DFT results

Crystal & Space group & Case & Theory & Result \\
\hline
ZrTi2N3 & Immm & -1% uniaxial strain along [010] & PET-MAD-S 1.6 (machine-learned potential) & ΔE vs. the undeformed cell 1.777 meV/atom; uniaxial stress (tension positive) -5.287 GPa \\
CsBrF & I4/mmm, tetragonal & +1.5% (001) biaxial strain, out-of-plane dimension fixed & PET-OMAD-S (machine-learned potential) & ΔE vs. the undeformed cell 1.569 meV/atom; average in-plane stress (σxx + σyy)/2 (tensile > 0) 0.524 GPa \\